(21-30) RuSc6Te2 surface in P-62m by r2SCAN -> surface formation energy 0.9 J/m²
(101) InCuSiS4 surface in I-4 by r2SCAN (remark: may be polar) -> surface formation energy 0.5 J/m²
(210) Al5Te4Se4 surface in F-43m by r2SCAN -> surface formation energy 0.1 J/m²
(110) L21 AlNi2Sc surface, spin-paired calculation by PBEsol -> surface formation energy 1.7 J/m²